We ran HSE06 hybrid DFT on intermetallic Pt5In2 [Cccm, no. 66] and found that its DOS within ~0.4 eV of EF is 0.348 states/eV per atom.